DFT results

Ga-doped SiGe (F-43m, 2.2×10²⁰ cm⁻³, 0.926% of Si sites substituted) (ordered alloy, periodic dopants in charge state q = 0, undoped lattice parameters from r2SCAN, w/o SOC) was studied in TASK on r2SCAN geometries (remark: not checked against measurements), where its VBM energy of the doped crystal relative to the pristine VBM, after alignment at the host cores equals 0.046 eV, its spectral weight retained by the valence band edge equals 97 %, its atom-projected weight of Ga at the valence band edge EV equals 1.3 %, its conduction-band shift ΔEc relative to the undoped crystal, aligned at the host cores equals 0.018 eV, its CBM spectral weight equals 99 % and its fraction of the conduction band edge state on gallium equals 0.3 %. Within DFT (r2SCAN), 3.0×10²¹ cm⁻³ Ge-doped SiC (polytype 4H, P63mc, Si-site dopant fraction 6.25%) (dopants: neutral and periodic, site: hexagonal, neighbors: 4 C, lattice: undoped r2SCAN, site symmetry: 3m, SOC: off) (remark: not checked against measurements; another form is close in energy, and other methods may prefer it) is found to have a VBM energy of the doped crystal relative to the pristine VBM, after alignment at the host cores of 0.030 eV, a spectral weight retained by the valence band edge of 97 %, an atom-projected weight of Ge at the valence band edge EV of 3.2 %, a conduction-band shift ΔEc relative to the undoped crystal, aligned at the host cores of 0.065 eV, a CBM spectral weight of 98 % and a fraction of the conduction band edge state on germanium of 2.8 %. Within DFT (r2SCAN), S-doped GaAs (F-43m, 8.1×10²⁰ cm⁻³, 3.7% of As sites substituted) (without spin-orbit coupling, periodic arrangement of neutral dopant atoms, undoped bulk r2SCAN cell dimensions) (remark: not checked against measurements) is found to have a VBM energy of the doped crystal relative to the pristine VBM, after alignment at the host cores of -0.081 eV, a spectral weight retained by the valence band edge of 97 %, an atom-projected weight of S at the valence band edge EV of 1.3 %, a conduction-band shift ΔEc relative to the undoped crystal, aligned at the host cores of -0.217 eV, a CBM spectral weight of 79 % and a fraction of the conduction band edge state on sulfur of 5.2 %. C-substituted InAs (F-43m, In-site dopant fraction 6.25%, dopant concentration 1.1×10²¹ cm⁻³) (periodically arranged neutral impurities, cell dimensions from r2SCAN+rVV10 for the undoped crystal, no spin-orbit interaction) was studied in DFT (r2SCAN) (remark: not checked against measurements; its carriers are neither clearly free nor bound), where its VBM energy of the doped crystal relative to the pristine VBM, after alignment at the host cores equals -0.058 eV, its spectral weight retained by the valence band edge equals 88 % and its atom-projected weight of C at the valence band edge EV equals 0.8 %. Within HSE06 on r2SCAN geometries, InGaZnO4 (R3m) with Si on 11.1% of the In sites (1.4×10²¹ cm⁻³) (crystal with Ga and Zn in separate layers, periodic array of neutral dopants, at the undoped r2SCAN lattice, no spin-orbit coupling) (remark: not checked against measurements) is found to have a VBM energy of the doped crystal relative to the pristine VBM, after alignment at the host cores of 0.030 eV, a spectral weight retained by the valence band edge of 95 %, an atom-projected weight of Si at the valence band edge EV of 0.0 %, a conduction-band shift ΔEc relative to the undoped crystal, aligned at the host cores of -0.246 eV, a CBM spectral weight of 97 % and a fraction of the conduction band edge state on silicon of 1.7 %. crystalline Si3Ge (P-4m2) with 1.9×10²⁰ cm⁻³ of Al impurities at 1.56% Ge-site occupancy (ordered alloy, periodic dopants in charge state q = 0, undoped lattice parameters from r2SCAN, w/o SOC) was studied in DFT (r2SCAN) (remark: not checked against measurements), where its VBM energy of the doped crystal relative to the pristine VBM, after alignment at the host cores equals 0.041 eV, its spectral weight retained by the valence band edge equals 93 %, its atom-projected weight of Al at the valence band edge EV equals 1.2 %, its conduction-band shift ΔEc relative to the undoped crystal, aligned at the host cores equals 0.019 eV, its CBM spectral weight equals 99 % and its fraction of the conduction band edge state on aluminum equals 0.3 %. Y-doped In2O3 (Ia-3, 6.25% of In sites substituted, 1.9×10²¹ cm⁻³) (neutral dopant in a periodic supercell, site coordinated by 6 O, undoped r2SCAN lattice parameters, site symmetry 2, without SOC) was studied in HSE06 on r2SCAN geometries (remark: not checked against measurements; another form is close in energy, and other methods may prefer it), where its VBM energy of the doped crystal relative to the pristine VBM, after alignment at the host cores equals -0.033 eV, its spectral weight retained by the valence band edge equals 94 %, its atom-projected weight of Y at the valence band edge EV equals 0.3 %, its conduction-band shift ΔEc relative to the undoped crystal, aligned at the host cores equals 0.199 eV, its CBM spectral weight equals 93 % and its fraction of the conduction band edge state on yttrium equals 1.4 %. antimony-doped SnO2 (P42/mnm) with [Sb_Sn] = 8.6×10²⁰ cm⁻³ (3.12% of that sublattice) (without spin-orbit coupling, periodic arrangement of neutral dopant atoms, undoped bulk r2SCAN cell dimensions) was studied in LAK on r2SCAN geometries (remark: not checked against measurements), where its VBM energy of the doped crystal relative to the pristine VBM, after alignment at the host cores equals -0.034 eV, its spectral weight retained by the valence band edge equals 98 %, its atom-projected weight of Sb at the valence band edge EV equals 0.0 %, its conduction-band shift ΔEc relative to the undoped crystal, aligned at the host cores equals -0.145 eV, its CBM spectral weight equals 98 % and its fraction of the conduction band edge state on antimony equals 4.4 %. SiGe (F-43m) with P on 3.7% of the Ge sites (8.7×10²⁰ cm⁻³) (ordered alloy, periodic array of neutral dopants, at the undoped r2SCAN lattice, no spin-orbit coupling) was studied in DFT (r2SCAN) (remark: not checked against measurements), where its VBM energy of the doped crystal relative to the pristine VBM, after alignment at the host cores equals -0.064 eV, its spectral weight retained by the valence band edge equals 98 %, its atom-projected weight of P at the valence band edge EV equals 1.1 %, its conduction-band shift ΔEc relative to the undoped crystal, aligned at the host cores equals -0.081 eV, its CBM spectral weight equals 97 % and its fraction of the conduction band edge state on phosphorus equals 4.1 %. heavily doped Ge (Fd-3m) with Ga substituting for 1.85% of the host atoms (8.1×10²⁰ cm⁻³) (periodic neutral impurities, r2SCAN lattice of the undoped host, spin-orbit coupling neglected, conduction band minimum taken at the L point) was studied in LAK on r2SCAN geometries (remark: not checked against measurements), where its VBM energy of the doped crystal relative to the pristine VBM, after alignment at the host cores equals 0.116 eV, its spectral weight retained by the valence band edge equals 97 %, its atom-projected weight of Ga at the valence band edge EV equals 3.3 %, its conduction-band shift ΔEc relative to the undoped crystal, aligned at the host cores equals 0.067 eV, its CBM spectral weight equals 98 % and its fraction of the conduction band edge state on gallium equals 0.9 %. 3C-SiC (F-43m) with Sn on 3.12% of the Si sites (1.5×10²¹ cm⁻³) (periodic array of neutral dopants, at the undoped r2SCAN lattice, no spin-orbit coupling) was studied in TASK on r2SCAN geometries (remark: not checked against measurements), where its VBM energy of the doped crystal relative to the pristine VBM, after alignment at the host cores equals 0.022 eV, its spectral weight retained by the valence band edge equals 94 %, its atom-projected weight of Sn at the valence band edge EV equals 2.9 %, its conduction-band shift ΔEc relative to the undoped crystal, aligned at the host cores equals 0.020 eV, its CBM spectral weight equals 98 % and its fraction of the conduction band edge state on tin equals 4.3 %. GaN:Be (P6₃mc) with [Be] = 9.2×10²⁰ cm⁻³ (2.08% of Ga sites) (without spin-orbit coupling, periodic arrangement of neutral dopant atoms, undoped bulk r2SCAN cell dimensions) was studied in TASK on r2SCAN geometries (remark: not checked against measurements), where its VBM energy of the doped crystal relative to the pristine VBM, after alignment at the host cores equals 0.061 eV, its spectral weight retained by the valence band edge equals 97 %, its atom-projected weight of Be at the valence band edge EV equals 0.3 %, its conduction-band shift ΔEc relative to the undoped crystal, aligned at the host cores equals 0.068 eV, its CBM spectral weight equals 100 % and its fraction of the conduction band edge state on beryllium equals 0.3 %. β-Ga2O3 (C2/m) with H on 5.56% of the O sites (3.2×10²¹ cm⁻³) (periodic array of neutral dopants, site beside 3 Ga (1 of them tetrahedral), at the undoped r2SCAN lattice, site symmetry m, no spin-orbit coupling) was studied in TASK on r2SCAN geometries (remark: not checked against measurements; another form is close in energy, and other methods may prefer it; its carriers are neither clearly free nor bound), where its VBM energy of the doped crystal relative to the pristine VBM, after alignment at the host cores equals -0.095 eV, its spectral weight retained by the valence band edge equals 83 %, its atom-projected weight of H at the valence band edge EV equals 0.2 %, its conduction-band shift ΔEc relative to the undoped crystal, aligned at the host cores equals 0.353 eV, its CBM spectral weight equals 90 % and its fraction of the conduction band edge state on hydrogen equals 2.5 %. Within HSE06 on r2SCAN geometries, heavily doped Ge (Fd-3m) with Pb substituting for 1.56% of the host atoms (6.8×10²⁰ cm⁻³) (periodic neutral impurities, r2SCAN lattice of the undoped host, spin-orbit coupling neglected, conduction band minimum taken at the L point) (remark: not checked against measurements) is found to have a VBM energy of the doped crystal relative to the pristine VBM, after alignment at the host cores of 0.042 eV, a spectral weight retained by the valence band edge of 98 %, an atom-projected weight of Pb at the valence band edge EV of 2.7 %, a conduction-band shift ΔEc relative to the undoped crystal, aligned at the host cores of 0.005 eV, a CBM spectral weight of 98 % and a fraction of the conduction band edge state on lead of 1.3 %. Within HSE06 on r2SCAN geometries, Cd-substituted GaAs (F-43m, Ga-site dopant fraction 6.25%, dopant concentration 1.4×10²¹ cm⁻³) (without spin-orbit coupling, periodic arrangement of neutral dopant atoms, undoped bulk r2SCAN cell dimensions) (remark: not checked against measurements) is found to have a VBM energy of the doped crystal relative to the pristine VBM, after alignment at the host cores of 0.172 eV, a spectral weight retained by the valence band edge of 93 %, an atom-projected weight of Cd at the valence band edge EV of 3.9 %, a conduction-band shift ΔEc relative to the undoped crystal, aligned at the host cores of 0.114 eV, a CBM spectral weight of 94 % and a fraction of the conduction band edge state on cadmium of 1.1 %. Sc-substituted beta-Ga2O3 (C2/m, Ga-site fraction 1.67%, dopant concentration 6.3×10²⁰ cm⁻³) (ordered neutral dopants, site CN = 6 (O neighbors), undoped-host lattice (r2SCAN), w/o SOC) was studied in TASK on r2SCAN geometries (remark: not checked against measurements), where its VBM energy of the doped crystal relative to the pristine VBM, after alignment at the host cores equals -0.008 eV, its spectral weight retained by the valence band edge equals 99 %, its atom-projected weight of Sc at the valence band edge EV equals 0.1 %, its conduction-band shift ΔEc relative to the undoped crystal, aligned at the host cores equals 0.057 eV, its CBM spectral weight equals 98 % and its fraction of the conduction band edge state on scandium equals 0.2 %. 4H-SiC (space group P6₃mc) with 1.56% of the Si atoms replaced by B (7.6×10²⁰ cm⁻³) (dopants: neutral and periodic, site: hexagonal, neighbors: 4 C, lattice: undoped r2SCAN, site symmetry: 3m, SOC: off) was studied in LAK on r2SCAN geometries (remark: not checked against measurements; another form is close in energy, and other methods may prefer it), where its VBM energy of the doped crystal relative to the pristine VBM, after alignment at the host cores equals 0.103 eV, its spectral weight retained by the valence band edge equals 94 %, its atom-projected weight of B at the valence band edge EV equals 1.2 %, its conduction-band shift ΔEc relative to the undoped crystal, aligned at the host cores equals 0.063 eV, its CBM spectral weight equals 99 % and its fraction of the conduction band edge state on boron equals 0.1 %. 3C-SiC (F-43m) with N on 3.12% of the C sites (1.5×10²¹ cm⁻³) (periodic array of neutral dopants, at the undoped r2SCAN lattice, no spin-orbit coupling) was studied in LAK on r2SCAN geometries (remark: not checked against measurements), where its VBM energy of the doped crystal relative to the pristine VBM, after alignment at the host cores equals -0.075 eV, its spectral weight retained by the valence band edge equals 98 %, its atom-projected weight of N at the valence band edge EV equals 1.0 %, its conduction-band shift ΔEc relative to the undoped crystal, aligned at the host cores equals -0.099 eV, its CBM spectral weight equals 99 % and its fraction of the conduction band edge state on nitrogen equals 1.3 %. SnO2 (P42/mnm) with Cl on 2.08% of the O sites (1.1×10²¹ cm⁻³) (periodic array of neutral dopants, at the undoped r2SCAN lattice, site symmetry mm2, no spin-orbit coupling) was studied in LAK on r2SCAN geometries (remark: not checked against measurements; another form is close in energy, and other methods may prefer it), where its VBM energy of the doped crystal relative to the pristine VBM, after alignment at the host cores equals -0.026 eV, its spectral weight retained by the valence band edge equals 95 %, its atom-projected weight of Cl at the valence band edge EV equals 0.8 %, its conduction-band shift ΔEc relative to the undoped crystal, aligned at the host cores equals -0.015 eV, its CBM spectral weight equals 98 % and its fraction of the conduction band edge state on chlorine equals 1.0 %. Si3Ge (P-4m2) with C on 4.17% of the Si sites (1.5×10²¹ cm⁻³) (ordered alloy, periodic array of neutral dopants, site beside 4 Si, at the undoped r2SCAN lattice, site symmetry -42m, no spin-orbit coupling) was studied in TASK on r2SCAN geometries (remark: not checked against measurements; another form is close in energy, and other methods may prefer it), where its VBM energy of the doped crystal relative to the pristine VBM, after alignment at the host cores equals -0.010 eV, its spectral weight retained by the valence band edge equals 93 %, its atom-projected weight of C at the valence band edge EV equals 2.7 %, its conduction-band shift ΔEc relative to the undoped crystal, aligned at the host cores equals -0.054 eV, its CBM spectral weight equals 98 % and its fraction of the conduction band edge state on carbon equals 0.0 %. B-substituted SiGe (F-43m, Ge-site dopant fraction 6.25%, dopant concentration 1.5×10²¹ cm⁻³) (ordered alloy, periodic dopants in charge state q = 0, undoped lattice parameters from r2SCAN, w/o SOC) was studied in LAK on r2SCAN geometries (remark: not checked against measurements), where its VBM energy of the doped crystal relative to the pristine VBM, after alignment at the host cores equals 0.124 eV, its spectral weight retained by the valence band edge equals 98 %, its atom-projected weight of B at the valence band edge EV equals 3.3 %, its conduction-band shift ΔEc relative to the undoped crystal, aligned at the host cores equals 0.090 eV, its CBM spectral weight equals 97 % and its fraction of the conduction band edge state on boron equals 0.7 %. Cd-doped InAs (F-43m, 2.8×10²⁰ cm⁻³, 1.56% of In sites substituted) (periodically arranged neutral impurities, cell dimensions from r2SCAN+rVV10 for the undoped crystal, no spin-orbit interaction) was studied in TASK on r2SCAN geometries (remark: not checked against measurements), where its VBM energy of the doped crystal relative to the pristine VBM, after alignment at the host cores equals 0.048 eV, its spectral weight retained by the valence band edge equals 96 %, its atom-projected weight of Cd at the valence band edge EV equals 1.5 %, its conduction-band shift ΔEc relative to the undoped crystal, aligned at the host cores equals 0.037 eV, its CBM spectral weight equals 99 % and its fraction of the conduction band edge state on cadmium equals 0.6 %. 1.0×10²¹ cm⁻³ Te-doped SiC (polytype 4H, P63mc, C-site dopant fraction 2.08%) (periodic array of neutral dopants, site beside 4 Si (hexagonal), at the undoped r2SCAN lattice, site symmetry m, no spin-orbit coupling) was studied in DFT (r2SCAN) (remark: not checked against measurements; another form is close in energy, and other methods may prefer it), where its VBM energy of the doped crystal relative to the pristine VBM, after alignment at the host cores equals 0.103 eV, its spectral weight retained by the valence band edge equals 80 % and its atom-projected weight of Te at the valence band edge EV equals 11 %. Be-doped GaAs (F-43m, 8.1×10²⁰ cm⁻³, 3.7% of Ga sites substituted) (without spin-orbit coupling, periodic arrangement of neutral dopant atoms, undoped bulk r2SCAN cell dimensions) was studied in HSE06 on r2SCAN geometries (remark: not checked against measurements), where its VBM energy of the doped crystal relative to the pristine VBM, after alignment at the host cores equals 0.084 eV, its spectral weight retained by the valence band edge equals 99 %, its atom-projected weight of Be at the valence band edge EV equals 0.6 %, its conduction-band shift ΔEc relative to the undoped crystal, aligned at the host cores equals 0.075 eV, its CBM spectral weight equals 97 % and its fraction of the conduction band edge state on beryllium equals 0.4 %. Within DFT (r2SCAN), Ge-doped In2O3 (Ia-3, 6.25% of In sites substituted, 1.9×10²¹ cm⁻³) (neutral dopant in a periodic supercell, site coordinated by 6 O, undoped r2SCAN lattice parameters, site symmetry -3, without SOC) (remark: not checked against measurements; another form is close in energy, and other methods may prefer it) is found to have a VBM energy of the doped crystal relative to the pristine VBM, after alignment at the host cores of -0.041 eV, a spectral weight retained by the valence band edge of 89 %, an atom-projected weight of Ge at the valence band edge EV of 0.2 %, a conduction-band shift ΔEc relative to the undoped crystal, aligned at the host cores of -0.197 eV, a CBM spectral weight of 96 % and a fraction of the conduction band edge state on germanium of 3.9 %. Si3Ge (P-4m2) with Bi on 2.08% of the Ge sites (2.5×10²⁰ cm⁻³) (ordered alloy, periodic array of neutral dopants, at the undoped r2SCAN lattice, no spin-orbit coupling) was studied in TASK on r2SCAN geometries (remark: not checked against measurements), where its VBM energy of the doped crystal relative to the pristine VBM, after alignment at the host cores equals -0.010 eV, its spectral weight retained by the valence band edge equals 100 %, its atom-projected weight of Bi at the valence band edge EV equals 0.8 %, its conduction-band shift ΔEc relative to the undoped crystal, aligned at the host cores equals -0.115 eV, its CBM spectral weight equals 92 % and its fraction of the conduction band edge state on bismuth equals 5.1 %. ZnO:H (P6₃mc) with [H] = 8.8×10²⁰ cm⁻³ (2.08% of O sites) (regular array of uncharged dopant atoms, r2SCAN-optimized cell of the undoped host, site point group 3m, spin-orbit effects omitted) was studied in LAK on r2SCAN geometries (remark: not checked against measurements; another form is close in energy, and other methods may prefer it), where its VBM energy of the doped crystal relative to the pristine VBM, after alignment at the host cores equals -0.035 eV, its spectral weight retained by the valence band edge equals 91 %, its atom-projected weight of H at the valence band edge EV equals 0.0 %, its conduction-band shift ΔEc relative to the undoped crystal, aligned at the host cores equals 0.134 eV, its CBM spectral weight equals 96 % and its fraction of the conduction band edge state on hydrogen equals 1.9 %. Within LAK on r2SCAN geometries, Ga-site-doped InGaZnO4 (R3m, Ta/(Ta + Ga) = 6.25 at.%, N_Ta = 7.7×10²⁰ cm⁻³) (host crystal with unmixed Ga and Zn layers at its undoped r2SCAN lattice constants, regularly spaced neutral dopants, without spin-orbit effects) (remark: not checked against measurements) is found to have a VBM energy of the doped crystal relative to the pristine VBM, after alignment at the host cores of -0.040 eV, a spectral weight retained by the valence band edge of 91 %, an atom-projected weight of Ta at the valence band edge EV of 0.1 %, a conduction-band shift ΔEc relative to the undoped crystal, aligned at the host cores of -0.009 eV, a CBM spectral weight of 99 % and a fraction of the conduction band edge state on tantalum of 0.7 %. Within DFT (r2SCAN), InGaZnO4 (R3m) with Zr on 6.25% of the Zn sites (7.7×10²⁰ cm⁻³) (crystal with Ga and Zn in separate layers, periodic array of neutral dopants, at the undoped r2SCAN lattice, no spin-orbit coupling) (remark: not checked against measurements) is found to have a VBM energy of the doped crystal relative to the pristine VBM, after alignment at the host cores of -0.082 eV, a spectral weight retained by the valence band edge of 80 %, an atom-projected weight of Zr at the valence band edge EV of 0.1 %, a conduction-band shift ΔEc relative to the undoped crystal, aligned at the host cores of -0.032 eV, a CBM spectral weight of 99 % and a fraction of the conduction band edge state on zirconium of 0.4 %. 3C-SiC (F-43m) with N on 0.926% of the Si sites (4.5×10²⁰ cm⁻³) (periodic array of neutral dopants, at the undoped r2SCAN lattice, site symmetry 3m, no spin-orbit coupling) was studied in TASK on r2SCAN geometries (remark: not checked against measurements), where its VBM energy of the doped crystal relative to the pristine VBM, after alignment at the host cores equals 0.005 eV, its spectral weight retained by the valence band edge equals 86 %, its atom-projected weight of N at the valence band edge EV equals 0.9 %, its VBM spin splitting (minority − majority) equals -0.069 eV, its conduction-band shift ΔEc relative to the undoped crystal, aligned at the host cores equals 0.033 eV and its CBM spectral weight equals 94 %. Zn-doped GaAs (F-43m, 8.1×10²⁰ cm⁻³, 3.7% of Ga sites substituted) (without spin-orbit coupling, periodic arrangement of neutral dopant atoms, undoped bulk r2SCAN cell dimensions) was studied in DFT (r2SCAN) (remark: not checked against measurements), where its VBM energy of the doped crystal relative to the pristine VBM, after alignment at the host cores equals 0.094 eV, its spectral weight retained by the valence band edge equals 97 %, its atom-projected weight of Zn at the valence band edge EV equals 2.5 %, its conduction-band shift ΔEc relative to the undoped crystal, aligned at the host cores equals 0.063 eV, its CBM spectral weight equals 97 % and its fraction of the conduction band edge state on zinc equals 0.5 %. SiGe (F-43m) with P on 3.12% of the Ge sites (7.3×10²⁰ cm⁻³) (ordered alloy, periodic array of neutral dopants, at the undoped r2SCAN lattice, no spin-orbit coupling) was studied in DFT (r2SCAN) (remark: not checked against measurements), where its VBM energy of the doped crystal relative to the pristine VBM, after alignment at the host cores equals -0.060 eV, its spectral weight retained by the valence band edge equals 98 %, its atom-projected weight of P at the valence band edge EV equals 1.1 %, its conduction-band shift ΔEc relative to the undoped crystal, aligned at the host cores equals -0.071 eV, its CBM spectral weight equals 96 % and its fraction of the conduction band edge state on phosphorus equals 4.0 %.